We ran r2SCAN on an O atom (bonded to 2 In, 1 Ga and 1 Zn; 2.58 Å from the defect) at interstitial H (charge -1; as H on metal; nearest metals In at 1.8 Å, In at 1.9 Å, Zn at 2.8 Å, Zn at 3.0 Å and Zn at 3.3 Å) in amorphous InGaZnO4 of low density (5.24 g/cm³) (remark: not checked against measurements; a learned potential made the glass; usually not the lowest form at this charge; includes a lasting rearrangement of the glass; without the cell's charged background, about 0.2 eV higher per unit of positive charge; with the core hole its sign may differ) and found that its initial-state ΔBE(O 1s) vs. the O mean in the defect-free film is -0.07 eV and its initial-state ΔBE(O 1s) vs. the same atom without the defect is 0.26 eV.

We ran optB88-vdW//rev-vdW-DF2 on decomposition of adsorbed COH to adsorbed OH and adsorbed atomic carbon on the Ir(111) surface (remark: the same calculation in rev-vdW-DF2 missed its lab check) and found that its barrier height from the adsorbed reactant to the transition state is 1.70 eV.

We ran transition-state theory on r²SCAN+rVV10 on the reaction Si-O + NH3 → Si-NH2 + H-O of one molecule with one Si-O bond in methylated silica glass (SiCOH) with three Si atoms for every two methyl groups (simulation cell Si$_{27}$C$_{18}$O$_{45}$H$_{54}$) (one site chosen for a low-lying TS, d(Si–O) = 1.63 Å, ∠Si–O–Si = 126°, 4 O on the attacked Si, 2 Si on the leaving O) (remark: not checked against measurements; the glass is a bond-switching model; no tunnelling or back reaction) and found that its base-10 logarithm of the ZPE-inclusive rate prefactor in s⁻¹ at 25 °C is 11.1, its log10 of the first-order rate constant in s⁻¹ at 400 °C for a molecule adjacent to the bond is 0.6, its log10(r/s⁻¹) for the per-bond rate r at 400 °C and an equilibrium gas pressure of 1 bar is -2.4, its base-10 logarithm of the ZPE-inclusive rate prefactor in s⁻¹ at 400 °C is 10.7, its log10 of the first-order rate constant in s⁻¹ at 900 °C for a molecule adjacent to the bond is 4.7 and its log10(r/s⁻¹) for the per-bond rate r at 900 °C and an equilibrium gas pressure of 1 bar is 0.8.

We ran rev-vdW-DF2 on cyclo[C(C(CH$_{2}$)(CH$_{3}$))CHCHC(CH$_{3}$)CHCH]* + O* → cyclo[C(C(CH)(CH$_{3}$))CHCHC(CH$_{3}$)CHCH]* + OH* on Ru(10$\bar{1}$1) (remark: this method missed its lab check) and found that its activation energy E$_{a}$ (reference: reactants adsorbed separately) is 1.36 eV.